At the transition-state theory on optB88-vdW//r²SCAN+rVV10 (no better than guessing on published processes) level, the initial uptake of MoCl5 after the inhibitor dichlorodimethylsilane (100 Pa; a full layer wherever it stays) on bare W(110) versus amorphous Si3N4 with 4.3 NH2 and 4.3 NH per nm² (precursor at 10 Pa) (remark: r2SCAN+rVV10 missed its lab check on sticking probabilities; first steps on ideal surfaces, not a film's selectivity; one patch of a glass that a learned potential made; the slab has a lower form; this approach missed its lab check on selectivity; uptake on Si3N4 is rough; uptake on W(110) may be too high) shows a log10 uptake rate on W(110) minus log10 uptake rate on Si3N4 at 250 °C of 9.4, a log10 uptake rate on W(110) minus log10 uptake rate on Si3N4 at 400 °C of 8.7 and a log10 uptake rate on W(110) minus log10 uptake rate on Si3N4 at 550 °C of 8.1.